DFT results

crystal	space group	system	method	remark	result
amorphous In-Zn-O with In:Zn = 2:1	-	H atom (neighbours Zn at 1.70 Å (which has 3 O), In at 1.93 Å (4 O); nearest O at 2.88 and 2.98 Å) at an O vacancy holding one H (charge +1; as H on metal; the missing O was bonded to 1 In and 2 Zn; nearest metals Zn at 1.9 Å, In at 1.9 Å, Zn at 2.4 Å, In at 3.4 Å and In at 3.5 Å)	r2SCAN meta-GGA	such values missed their lab check, which had only other elements; a learned potential made the glass	²H quadrupole coupling constant C_Q 0.069 MHz; η$_{Q}$ 0.11
hafnium silicate	No. 141	$\mathrm{Ce_{Hf}}$	r2SCAN with HSE06 band edges	not checked against measurements	most positive thermodynamically stable charge state 0.00 e; lowest stable defect charge state -1 e